{"compound": "cubic gallium arsenide GaAs", "space_group": "F-43m", "system": "under (111)[11-2] shear, all other stress components relaxed", "method": "DFT-r2SCAN", "shortest interatomic distance d(Ga–As) at the highest stress for pairs that were neighbours before straining [angstrom]": 2.44, "maximum Ga–As bond length at peak stress (bonds as defined in the unstrained crystal) [angstrom]": 2.54}